Calculated properties

formula  symmetry  method  calculated band-gap energy [eV]
Na<sub>4</sub>MoWO<sub>8</sub>  F-43m, no. 216  DFT-PBEsol  4.53